Y5Si3 (P63/mcm), Ag substituting for Y (8-fold site), 1 in 30
functional: BEEF-vdW
remark: doubtful: it includes the strain energy of another functional's geometry
ΔE_sub: 1.44 eV

As3Cd4Na (R-3m, rhombohedral), Hg replacing Cd (Hg_Cd) (3-fold site), substitution level 1/16
functional: r2SCAN meta-GGA
ΔE_sub: 0.43 eV

chalcopyrite MgP2Si, Sc replacing Mg (Sc_Mg), substitution level 1/16
functional: r2SCAN meta-GGA
ΔE_sub: 0.23 eV

hexagonal B2Ti, Li replacing Ti (Li_Ti), substitution level 1/8
functional: DFT (PBEsol)
ΔE_sub: 3.71 eV

Cu2HgSnS4 (I-42m), Cd substituting for Hg, 1 in 4
functional: r2SCAN meta-GGA
ΔE_sub: -1.15 eV

AgMgY2 (Fm-3m, cubic), Pt replacing Ag (Pt_Ag), substitution level 1/8
functional: rVV10
ΔE_sub: -1.83 eV

γ-MoC (P-6m2), Ge substituting for Mo, 1 in 18
functional: r2SCAN+SOC
ΔE_sub: 5.25 eV

1T-TiSe2 (P-3m1), Te substituting for Ti, 1 in 9
functional: r2SCAN+D3(BJ)
ΔE_sub: 4.34 eV

Ba2ClH2IO2 (P3m1, trigonal), Se replacing Cl (Se_Cl), substitution level 1/4
functional: DFT (PBEsol)
ΔE_sub: 3.36 eV

Cs5CuO2Te (P4/mmm, tetragonal), Cd replacing Cu (Cd_Cu), substitution level 1/4
functional: r2SCAN+D3(BJ)-ATM
remark: doubtful: it includes the strain energy of another functional's geometry
ΔE_sub: 1.24 eV

AgInSe2 (R-3m, rhombohedral), Pt replacing Ag (Pt_Ag), substitution level 1/7
functional: HSE06 hybrid DFT
remark: doubtful: it includes the strain energy of another functional's geometry
ΔE_sub: 0.99 eV

CInSc2 (R-3m, rhombohedral), Sn replacing In (Sn_In), substitution level 1/7
functional: MS-B86bl
remark: doubtful: it includes the strain energy of another functional's geometry
ΔE_sub: -0.55 eV

Al4AsGa2N5 (Cm, monoclinic), C replacing N (C_N) (site 2 of 5), substitution level 1/10
functional: r2SCAN+D3(BJ)
ΔE_sub: 2.33 eV

CrB-type ScSi, Ir replacing Si (Ir_Si), substitution level 1/14
functional: AM05
remark: doubtful: it includes the strain energy of another functional's geometry
ΔE_sub: 0.58 eV

As6In7P (P1, triclinic), Si replacing As (Si_As) (site 2 of 6), substitution level 1/12
functional: LAK
remark: doubtful: it includes the strain energy of another functional's geometry
ΔE_sub: 1.92 eV

Rb2NaScBr6 (I4/m), Te substituting for Br (2-fold site), 1 in 30
functional: PET-OMat-S (machine-learned potential)
ΔE_sub: 2.78 eV

AgGaO4Zn2 (I-42m, tetragonal), Co replacing Ag (Co_Ag), substitution level 1/4
functional: SCAN+rVV10
remark: doubtful: it includes the strain energy of another functional's geometry
ΔE_sub: -0.57 eV

Au3CuMg4 (R-3m, rhombohedral), Ga replacing Au (Ga_Au) (14-fold site), substitution level 1/12
functional: DFT (PBEsol)
ΔE_sub: 0.92 eV

Cd3Se2Te4Zn3 (P3m1, trigonal), Mn replacing Zn (Mn_Zn) (site 2 of 3), substitution level 1/9
functional: HSE06 hybrid DFT
ΔE_sub: -0.22 eV

BaInMgSr (F-43m, cubic), Ag replacing Mg (Ag_Mg), substitution level 1/8
functional: r2SCAN meta-GGA
remark: doubtful
ΔE_sub: -0.20 eV

Ti4AuC2As (P-6m2), Cu substituting for Au, 1 in 4
functional: MACE-MPA-0 (machine-learned potential)
ΔE_sub: 0.87 eV

Nb6Zn7 (R-3m), Zr substituting for Nb (15-fold site), 1 in 24
functional: DFT (PBEsol)
ΔE_sub: -0.27 eV

CNb2Se2, P replacing C (P_C) in a sheet, substitution level 1/9
functional: HSE06 hybrid DFT
remark: doubtful: the cells may differ in a second way, such as a distortion that only some of them made, so their differences needn't come from the stated change
ΔE_sub: -0.09 eV

ScTiIr (P31m), Hf substituting for Ti, 1 in 9
functional: HSE06 hybrid DFT
ΔE_sub: 0.10 eV